Calculated properties

At the DFT-PBEsol level, Mg4NiRh (Cmmm) (-1% biaxial strain in the (010) plane) shows a volume of 16.5 Å³/atom.
According to DFT-PBEsol, Mn4Fe2AlPb (I4/mmm, tetragonal) has a volume of 12.9 Å³/atom.
According to HSE06+D3(BJ), ordered In0.5Ga0.5S0.25Se0.75 (Pm, monoclinic) (-1% (001) biaxial strain) has a volume of 24.7 Å³/atom.
At the DFT (LDA) level, TiSi5C6 (P3m1, trigonal) shows a volume of 10.6 Å³/atom.